Computed values

When Pb₃Sn₂S₂Te₃ in Cm is calculated with DFT-PBEsol, the shear modulus (Hill average) is 29.12 GPa, the Young's modulus (Hill average) is 73.20 GPa, the Poisson's ratio (Hill average) is 0.257, the longitudinal speed of sound in a polycrystal is 3.461 km/s, the transverse speed of sound in a polycrystal is 1.979 km/s and the elastic Debye temperature is 212.7 K.
We ran EAM (force field) on Ti₄Ag in I4/mmm ([100]–[001] shear strain: +3%) and found that its energy relative to the unstrained cell is 2.591 meV/atom and its shear stress is 1.532 GPa.
When CoFeSi₂ in C2/m is calculated with optPBE-vdW, the density of states within about 0.4 eV of the Fermi level is 0.549 states/eV per atom, the spin polarisation near the Fermi level is 40.50 % and the largest spin moment on one atom is 0.602 μB.
We ran DFT (r2SCAN) on Mg₃SrGe₂ in Pn3̄m (remark: doubtful) and found that its hole mass (harmonic mean over directions) is 0.632 m_e.
We ran PBEsol+DMFT on TaPd2P2 in P-3m1 and found that its largest lasting moment of a d shell in the paramagnet is 0.008 μB, its largest instantaneous moment of a d shell is 0.786 μB and its mass enhancement of the quasiparticles is 1.019.
When Fe₂SnI₆ in C2/m is calculated with DFT (r2SCAN), the largest spin moment on one atom is 3.566 μB.
When K2MnCl4Br2 in I4/mmm (-1.2% biaxial strain in the (001) plane) is calculated with r2SCAN+SOC, the largest spin moment on one atom is 3.126 μB and the largest orbital moment on one atom, in size is 0.003 μB.
When Pd2Co5NiGe4 in Fmm2 is calculated with DFT (r2SCAN) (remark: doubtful), the bulk modulus is 159 GPa.
When RbClF₂ in R3̄m is calculated with DFT (r2SCAN), the volume is 26 Å³ per atom.
We ran r2SCAN-L on HfY₃N₄ in Cmmm and found that its density of states within about 0.2 eV of the Fermi level is 0.142 states/eV per atom.
We ran PBEsol on HSE06 bands + SOC on Ca4P2O in I4/mmm and found that its electron mobility at 300 K (mean over directions) is 88.76 cm²/(V s), its electron mobility at 300 K (in the basal plane) is 110.4 cm²/(V s) and its electron mobility at 300 K (along c) is 45.45 cm²/(V s).
When SnTaZrSe₆ in P3m1 is calculated with vdW-DF2, the formation energy is -0.8 eV per atom.
We ran MACE-MPA-0 (machine-learned potential) on SnAg₂Se₃ in Imm2 and found that its bulk modulus is 40 GPa.
When Y6Al2N in Fm-3m is calculated with DFT-PBEsol, the longitudinal speed of sound in a polycrystal is 5.220 km/s, the transverse speed of sound in a polycrystal is 3.129 km/s and the elastic Debye temperature is 358.7 K.
When AlGa₄InSb₆ in P3m1 (uniaxial strain ε = -4.5% along [112̄0]) is calculated with MACE-MPA-0 (machine-learned potential), the lowest optical phonon at the zone centre (negative if imaginary) is 25.84 cm⁻¹.
When Cs2La2SSe3 in P3m1 (+1.5% biaxial strain in the (0001) plane) is calculated with r2SCAN+D3(BJ), the volume is 36 Å³ per atom.
When VLuN₂ in P6₃/mmc is calculated with PET-MAD-S 1.6 (machine-learned potential) (remark: without LO-TO splitting), the highest zone-center phonon is 729 cm⁻¹.
We ran rVV10 on L12 Cu₃Fe (remark: not the ground state) and found that its density of states within about 0.2 eV of the Fermi level is 1.474 states/eV per atom, its mean Fermi velocity is 1.677 10⁵ m/s, its spin polarisation near the Fermi level is -84.46 %, its shear modulus (Hill average) is 23.32 GPa, its Young's modulus (Hill average) is 66.27 GPa and its elastic constant C11 is 160.5 GPa.
When KSe in P6₃/mmc (lattice parameters set to KTe values) is calculated with Hartree-Fock (remark: without LO-TO splitting), the highest zone-center phonon is 273 cm⁻¹.
When ZnIn2Se4 in P-42m is calculated with DFT-PBEsol, the elastic constant C13 is 30.67 GPa, the elastic constant C33 is 53.57 GPa, the elastic constant C44 is 29.23 GPa, the Poisson's ratio (Hill average) is 0.276, the longitudinal speed of sound in a polycrystal is 3.461 km/s and the transverse speed of sound in a polycrystal is 1.925 km/s.
When CaRbCsCl₂Br₂ in I4mm is calculated with DD-RSH-CAM, the calculated band gap is 7.9 eV.
We ran LAK on Hf₃S₄Se₂ in P3m1 (remark: doubtful: it includes the strain energy of another functional's geometry) and found that its formation energy is -1.7 eV per atom.
We ran MACE-MPA-0 (machine-learned potential) on GaInBP₃ in P3m1 ((0001) biaxial strain, ε = -1%) and found that its volume is 19 Å³ per atom.
We ran DFT (r2SCAN) on PbCo₂La₂Si in P4mm (lattice parameters set to La₂Co₂GeSi values) (remark: without LO-TO splitting) and found that its highest zone-center phonon is 367 cm⁻¹.